First-principles data

cubic TiFeIrAl (F-43m), H_i defect, under the most favorable growth conditions for the defect; r²SCAN with HSE06 band edges; defect formation energy E^f for a mid-gap Fermi level: 1.80 eV